| Compound | Space group | System | Method | Remark | γ_surf [J m⁻²] | experiment |
|---|---|---|---|---|---|---|
| Al-Cu compound Al2Cu | P2/m, monoclinic | (0 0 1)-oriented surface, slab thickness = 19.6 Å | r²SCAN+rVV10 | doubtful: it includes the strain energy of another functional's geometry | 1.21 | - |
| L10 FePd | P4/mmm | (110) surface, 7.6 Å film | DFT-PBEsol | - | 2.19 | - |
| zinc blende AlAs | - | (1 1 0)-oriented surface, slab thickness = 4.1 Å | r²SCAN+rVV10 | doubtful: it includes the strain energy of another functional's geometry | 0.79 | - |
| C1 P1 Ti1 W1 | R3m, rhombohedral | (11-20)-oriented surface, slab thickness = 9.4 Å | DFT-r2SCAN | - | 2.13 | - |
| InGaO3 | R-3 | (0001) surface, 4.8 Å film | WC | doubtful: it includes the strain energy of another functional's geometry | 1.31 | - |
| FeSi-type PtAl | - | (0 0 1)-oriented surface, slab thickness = 7.4 Å | DFT-PBE | - | 1.38 | - |
| lead tin selenide (Pb4SnSe5) | I4/mmm, tetragonal | (1 0 0)-oriented surface, slab thickness = 8.6 Å | r²SCAN+rVV10 | doubtful: it includes the strain energy of another functional's geometry | 0.42 | - |
| Br1 P1 Ti2 | P-6m2, hexagonal | (11-20)-oriented surface, slab thickness = 5.1 Å | vdW-DF2 | doubtful: it includes the strain energy of another functional's geometry | 0.49 | - |
| layered LiCoO2 | - | (11-20)-oriented surface, slab thickness = 5.6 Å | DFT-PBE | doubtful: it includes the strain energy of another functional's geometry | 2.12 | - |
| Al1 Ga2 N1 P2 | Imm2, orthorhombic | (1 0 0)-oriented surface, slab thickness = 7.3 Å | revPBE | doubtful: it includes the strain energy of another functional's geometry | 0.69 | - |
| yttrium gallium oxide (YGaO3) | C2/m, monoclinic | (0 0 1)-oriented surface, slab thickness = 12.0 Å | DFT-PBE | doubtful: it includes the strain energy of another functional's geometry | 1.37 | - |
| As1 In3 P1 Sb1 | P3m1, trigonal | (11-20)-oriented surface, slab thickness = 8.7 Å | PET-OMAD-S (machine-learned potential) | - | 0.47 | - |
| C1 Mo1 N2 Ta2 | Amm2, orthorhombic | (0 1 0)-oriented surface, slab thickness = 18.2 Å | DFT-PBEsol | - | 3.62 | - |
| beta-Si3N4 | - | (0001)-oriented surface, slab thickness = 7.3 Å | PBE+D3(BJ) | doubtful: it includes the strain energy of another functional's geometry | 3.05 | Si3N4 (phase not stated): mean surface energy = 1.8 J/m² (clean powder surface) |
| orthorhombic NiGe | Pnma, orthorhombic | (0 1 0)-oriented surface, slab thickness = 6.9 Å | DFT-PBEsol | - | 1.73 | - |
| ZrTiC2 | Pmmn | (010) surface, 6.8 Å film | DFT-PBE | - | 1.52 | - |
| barium tin lead oxide (Ba2SnPbO6) | I4/m, tetragonal | (1 0 0)-oriented surface, slab thickness = 8.9 Å | rVV10 | doubtful: it includes the strain energy of another functional's geometry | 1.18 | - |
| B2 N1 P1 | R3m, rhombohedral | (11-20)-oriented surface, slab thickness = 4.3 Å | DFT-r2SCAN | doubtful: it includes the strain energy of another functional's geometry | 1.00 | - |
| BaAg2TiSe4 | I222 | (010) surface, 11.2 Å film | MACE-MPA-0 (machine-learned potential) | - | 0.15 | - |
| B1 C5 Li1 | Amm2, orthorhombic | (0 1 0)-oriented surface, slab thickness = 11.5 Å | PET-OMAD-S (machine-learned potential) | - | 3.60 | - |
| Zr4C3N | R-3m | (11-20) surface, 5.0 Å film | PET-OMAD-S (machine-learned potential) | - | 3.53 | - |
| Hf-Zr-Cu compound HfZrCu | I4mm, tetragonal | (1 0 0)-oriented surface, slab thickness = 7.9 Å | r²SCAN+SOC | doubtful: it includes the strain energy of another functional's geometry | 2.13 | - |
| C1 N1 Nb1 Ta1 | R3m, rhombohedral | (11-20)-oriented surface, slab thickness = 9.4 Å | DFT-PBEsol | - | 2.95 | - |
| PtGe2 | Pnnm | (010) surface, 15.5 Å film | revPBE | doubtful: it includes the strain energy of another functional's geometry | 1.08 | - |